DFT results

Boltzmann equation in r2SCAN predicts that wurtzite-stannite Cu2CdGeS4 [Pmn21] has a lattice thermal conductivity (κ<sub>xx</sub> + κ<sub>yy</sub> + κ<sub>zz</sub>)/3 at 300 K (r2SCAN, BTE) of 4.46 W/mK, a worst-direction phonon thermal conductivity k<sub>ph</sub> at 300 K (Boltzmann transport, r2SCAN) of 3.78 W/mK, a max/min LTC anisotropy at 300 K (DFT-r2SCAN + BTE) of 1.29, a r2SCAN Boltzmann-equation mean phonon linewidth relative to frequency at 300 K of 2.71 % and an off-diagonal share of the lattice thermal conductivity at 300 K from r2SCAN Boltzmann transport of 2.77 %.

Boltzmann equation in r2SCAN predicts that tetragonal GeS<sub>4</sub>Zn<sub>2</sub> [I-4] (temperature: 300) has a lattice thermal conductivity (κ<sub>xx</sub> + κ<sub>yy</sub> + κ<sub>zz</sub>)/3 at 300 K (r2SCAN, BTE) of 11.12 W/mK, a minimum over directions of the r2SCAN lattice thermal conductivity (LTC) at 300 K of 10.4 W/mK, a max/min LTC anisotropy at 300 K (DFT-r2SCAN + BTE) of 1.10, a r2SCAN Boltzmann-equation mean phonon linewidth relative to frequency at 300 K of 0.96 % and an off-diagonal share of the lattice thermal conductivity at 300 K from r2SCAN Boltzmann transport of 0.65 %.